We ran PBEsol on a single Ru adatom on Cu(111) with 0.25 ML Cr substituted into the top layer (remark: functionals disagree on its spin; the added element's arrangement is assumed) and found that its distance to the nearest Cu atom (at the easiest hop's saddle) is 2.31 Å, its height above the clean surface's outermost atom (at the easiest hop's saddle) is 1.54 Å, its Bader charge (at the easiest hop's saddle) is -0.23 e and its magnitude of its Hirshfeld spin moment (at the easiest hop's saddle) is 1.46 μB.